* otherwise H-terminated Si(110), reaction SiH2Cl2(g) → SiH2Cl* + Cl* (dissociative adsorption) at two top atoms that face each other across a trough (bare Si and bare Si), 1.25 nm² simulation cell: transition-state theory on r²SCAN+rVV10 (remark: this method missed its lab check on barriers; a lower path may exist) log10 of the reaction rate per free site in s⁻¹ from the gas at 1 Torr and 400 °C 0.2, log10 of the reaction rate per free site in s⁻¹ from the gas at 1 Torr and 600 °C 0.6, log10 of the reaction rate per free site in s⁻¹ from the gas at 1 Torr and 800 °C 0.9, log10 of the reaction rate per free site in s⁻¹ from the gas at 1 Torr and 1000 °C 1.1, log10 of the surface reaction rate constant in s⁻¹, starting from the adsorbed state, at 400 °C 8.7, log10 of the surface reaction rate constant in s⁻¹, starting from the adsorbed state, at 600 °C 9.4
* GaN (gallium nitride) (P63mc, No. 186), decohesion at a (10-10) layer of interstitial oxygen atoms, wurtzite, 1.51 O atoms/nm² (1 per 4 primitive surface cells), charge-neutral supercell, cleavage across an interlayer spacing of 1.84 Å, both faces terminated by Ga and N, O in the bulk before cleavage: DFT (r2SCAN) Bader charge on O -0.94 e, shortest oxygen-nitrogen distance 1.46 Å, sheet-normal dilatation 0.10 Å
* exchange reaction IrCl(CO)3(g) + SiH(CH3)3(g) → IrH(CO)3(g) + SiCl(CH3)3(g): ωB97M-V//ωB97X-D3(BJ) Eckart κ(T) for the highest transition state at T = 100 °C 1, Eckart κ(T) for the highest transition state at T = 200 °C 1, Eckart κ(T) for the highest transition state at T = 300 °C 1, Eckart κ(T) for the highest transition state at T = 400 °C 1
* the reaction ZrI4* + AlI3* → AlI4* + ZrI3* on Al-terminated D023-ZrAl3(110): optB88-vdW//rev-vdW-DF2 (remark: the same calculation in rev-vdW-DF2 missed its lab check; the path's real top is probably higher; only an estimate, as no saddle converged; further bonds break past the saddle; the top lies below the separated reactants or products) activation barrier with respect to the separately adsorbed reactants 0.77 eV
* zinc blende gallium antimonide (F-43m, No. 216), substitutional potassium on the gallium site (KGa): hybrid DFT (HSE06) dNN(K–Sb) at q = 0 3.04 Å, Δr(K) from the lattice site, q = 0 1.51 Å, dNN(K–Sb) at q = -2 2.99 Å, Δr(K) from the lattice site, q = -2 1.39 Å
* GeSi3 (P-4m2, No. 115), substitutional potassium on the silicon site (KSi), ordered alloy, Wyckoff 2g, site coordination 2 Si + 2 Ge, d_avg = 2.38 Å: DD-RSH-CAM (remark: a charge may not be stable; this method missed its lab check) (0/2-) defect level below the bottom of the conduction band 0.01 eV
* Al-site Ge at the symmetric tilt grain boundary with (112) boundary plane and [1-10] tilt axis in θ-CuAl2, Al substitutional site, 2.0 Å off the boundary plane, 1 solute/0.83 nm²: DFT (r2SCAN) (remark: not checked against measurements) E_seg relative to a substitutional site in bulk CuAl2 (negative if bound) 0.05 eV
* amorphous phase of In-Ga-Zn-O with 3:2:1 cation stoichiometry, O atom (bonded to 2 In and 1 Ga at 1.84 to 2.10 Å), sample 4, generated by quenching, no defect introduced: LAK on r²SCAN geometries (remark: such values missed their lab check; a learned potential made the glass; the sign means little, as η is near 1) ¹⁷O quadrupolar coupling constant C_Q 4.28 MHz
* theta-TaN(0001) terminated by Ta, ordered monolayer of the thiol C12H26S (R-SH → RS* + ½ H2, R = dodecyl), coverage 4.48 molecules nm⁻², 1 per surface cell: rev-vdW-DF2 N_gauche in the tails 0 per cell, average number of bonds between adsorbate and surface, Nb 3 per molecule, average distance from the adsorbate's S to the surface Ta atoms it is bonded to 2.55 Å
* germanium dangling bond with three silicon neighbors near the interface between SiO2 and relaxed Si0.75Ge0.25(001), 0.5 Å into the Si0.75Ge0.25 from interface 2, total charge 0, reaction: Ge• + H2O → Ge-OH + H: DFT (r2SCAN) (remark: one path at one site in one model; the released atom ends up bonded, not free; an end point may not be fully relaxed; not checked against measurements) energy of the initial state with respect to the neutral dangling bond plus free H2O -0.24 eV, transition-state energy, ETS, with the bare neutral dangling bond and H2O in the gas phase as the energy zero 1.54 eV
* an extra B atom in amorphous WN, mean over cells, without zero-point energy: PBEsol on rescaled r²SCAN geometries (remark: not checked against measurements; a most stable site has a host atom moved to another place, and a lower one may have been missed; one hop may have a higher saddle; an unconverged hop may be higher; for H in metallic glasses such barriers are mostly above the measured ones; a learned potential made the glass) activation energy for diffusion Qd 3.07 eV
* B-Nb2O5 (C2/c), Rh on Nb's site, with the pure elements as reservoirs: hybrid DFT (HSE06) (remark: a hybrid suits this metal reservoir poorly; not checked against measurements) ΔHf (EF = E_VBM + Eg/2) 8.32 eV, equilibrium charge state for a mid-gap Fermi level -2 e, formation energy at the VBM for charge state +1 7.65 eV, formation energy at the VBM for charge state 0 8.74 eV, formation energy at the VBM for charge state -1 10.55 eV, formation energy at the VBM for charge state -2 12.40 eV
* β-Ga2O3 (C2/m) with substitutional Ta_Ga at a concentration of 1.6×10²¹ cm⁻³ (4.17% of Ga sites), charge-neutral periodic doping, site bonded to 6 oxygen atoms, cell fixed to the undoped r2SCAN lattice, dopant site symmetry m, no spin-orbit interaction: DFT (r2SCAN) (remark: not checked against measurements) Fermi energy measured from the bottom of the conduction band 1.336 eV
* gaseous PHCl, name: chlorohydridophosphorus: binary-encounter-Bethe (BEB) theory on G0W0 levels//ωB97X-D3(BJ) (remark: not checked against measurements) incident electron energy at maximum ionization cross section 62 eV
* alpha-quartz SiO2 (P3221), Al on Si's site next to interstitial H, net spin 1 μB at charge -1 and 0 μB at charge -2: DFT (r2SCAN) (remark: one charge is never the lowest (negative U); the pair isn't bound at some charges) generalized coordinate change ΔQ, charge states -1/-2 4.46 amu^½ Å, largest shift in atomic position between the relaxed -1 and -2 charge states 1.19 Å
* gaseous TiH3, name: titanium trihydride: r²SCAN-D4//ωB97X-D3(BJ) adiabatic electron affinity 1.14 eV
* a shorted capacitor of polar (Pca21) Hf0.5Zr0.5O2 (001) between Ti-ended TiN(111) electrodes, 8 cation planes thick, ordered alloy, rock-salt TiN strained to fit the film, abrupt single-domain model, polarization counted from cubic fluorite, with 1/2 O removed and 1/2 F added for each outermost cation at its top interface: spin-polarized r²SCAN+rVV10 on geometries relaxed without spin (remark: not checked against measurements) areal energy difference ΔE/A (polarised up minus polarised down) -0.19 J/m²
* amorphous Ga-Zn mixed oxide with a molar Ga-to-Zn ratio of 1:1, O atom (bonded to 2 Ga and 1 Zn; 2.90 Å from the defect) at an O vacancy holding one H (charge +1; as H on metal; the missing O was bonded to 2 Ga and 1 Zn; nearest metals Ga at 1.8 Å, Ga at 2.7 Å, Zn at 3.0 Å, Zn at 3.5 Å and Ga at 3.6 Å): DFT (r2SCAN) (remark: such values missed their lab check; a learned potential made the glass) ¹⁷O quadrupolar coupling constant C_Q 5.55 MHz, η (EFG) 0.57
* cyclo[CCCHCHCHCH]/Mo5Si3(110) adsorption system (Si-terminated surface): RPBE//rev-vdW-DF2 (remark: the same calculation in rev-vdW-DF2 missed its lab check) E_f (vs. CH4(g), H2(g)) 7.64 eV
* Cl-covered In0.5Ga0.5As(110) at a coverage of 16.5 Cl atoms/nm², starting from the clean surface, in-plane supercell area: 1.46 nm2: r²SCAN+rVV10 (remark: a rebuilt layer, which a real surface needn't reach; the alloy is an ordered stand-in; this method missed its lab check on level shifts) vacuum level shift relative to the unmodified surface, referenced to the electrostatic potential deep in the slab 1.94 eV
* wurtzite AlN with Zn on 16.7% of the cation sites and Zr on 16.7% of the cation sites, (0001) film at -1% biaxial strain, one quasi-random Al32Zn8Zr8N48 cell, uniform polarization reversal through the layered hexagonal structure: DFT-LDA (remark: the same calculation in r2SCAN+rVV10 missed its lab check; real films switch at far lower fields) intrinsic Ec from the steepest slope of the path (forward) 29.9 MV/cm, intrinsic coercive field for backward switching, from the steepest slope of the energy path 29.9 MV/cm
* MgZn7Se8 (F-43m), Re on Zn's site, an ordered alloy, on the 4b site with 4 Se neighbours at a mean 2.47 Å: r²SCAN with HSE06 band edges (remark: such peaks were too low in GaN) peak photon energy emitted if electron capture by the +2 charge state is radiative 1.66 eV
* formation of 2 NH2* from N2H4* on Mo(110) with acac preadsorbed at an areal density of 2.3 nm⁻², 1.75 nm² cell, acac: acetylacetonate: optB88-vdW//rev-vdW-DF2 (remark: the same calculation in rev-vdW-DF2 missed its lab check on clean surfaces' barriers; the layer has a lower arrangement that the search missed; any barrier to entering the layer is left out) ETS relative to the gas-phase reactant -1.43 eV
* V_O + H near the interface of a-ZrO2 on a-Al2O3, 0.1 Å into the a-Al2O3 from interface 1: HISS (remark: one site in one model; the defect moves or rebonds away from this site; a lower structure may be missing; the passivant doesn't stay bonded at the defect; includes a wider rearrangement of the stack; not checked against measurements) H binding energy with EF at the valence band edge of a-ZrO2 (free-atom reference, positive = bound) 5.71 eV, binding energy Eb referenced to an isolated H atom, positive for a bound state, for the Fermi level at the middle of the amorphous ZrO2 band gap 2.79 eV